First-principles data

crystal & space group & functional & result \\
\hline
Rb2VCl4 & I4/mmm & r2SCAN+U+rVV10 & maximum spin moment within an atomic sphere 2.48 μB \\
Nb2V3Mn & R-3m & r2SCAN & maximum spin moment within an atomic sphere 0.83 μB \\
orthorhombic Co2HfGe & Cmcm & r2SCAN & maximum spin moment within an atomic sphere 1.35 μB; ΔE (lowest non-altermagnetic order minus lowest altermagnetic order) -75 meV per magnetic atom \\
monoclinic Sc2Cr4Si3C3 & C2/c & r2SCAN & maximum spin moment within an atomic sphere 1.28 μB; ΔE (lowest non-altermagnetic order minus lowest altermagnetic order) -46 meV per magnetic atom \\
monoclinic Ba2CrNbS6 & C2/m & r2SCAN & maximum spin moment within an atomic sphere 2.61 μB \\
monoclinic KMnAlO4 & P2/m & r2SCAN+U & maximum spin moment within an atomic sphere 2.66 μB \\
monoclinic Zr2CoBi & P21/m & r2SCAN & maximum spin moment within an atomic sphere 1.19 μB \\
cubic Sr2NbWO6 & Fm-3m & r2SCAN+U & maximum spin moment within an atomic sphere 1.24 μB \\